First-principles data

r2SCAN+rVV10 on rescaled r2SCAN geometries run on NTa (P6̄m2), Br bound to the Ta vacancy, Br adjacent to 6 N and 7 Ta, including the cost of creating the vacancy, HBr as Br source with H₂ as by-product, elemental reservoir for the removed Ta (remark: not checked against measurements) finished: solution energy E_sol excluding zero-point energy = 8.56 eV, impurity solution energy after r2SCAN zero-point correction = 8.57 eV